crystal; space group; system; functional; density of states N(E) averaged over approximately E_F ± 0.4 eV [states/eV per atom]
SrMgAu₅; I4̄m2; lead incorporated on the magnesium sublattice, 1 in every 4 substituted; HSE06; 0.278
Sc₇P₃; P6₃mc; neutral interstitial scandium, supercell of 40 atoms; r2SCAN+rVV10; 0.849